DFT results

Formula	Symmetry	Case	Method	Volume [Å³ per atom]
AuIn	Pnma, No. 62	uniaxial strain ε = +1.2% along [100]	HSE	21.3
Nb₂SiC	P6₃/mmc, No. 194	biaxial ε_∥ = +2%, (0001) plane	PET-OMAD-S (machine-learned potential)	14.0
MgY2Se4	I-4	-	DFT-LDA	30.4
C₁₆H₁₁IO	P1, No. 1	-	r²SCAN+D3(BJ)	10.9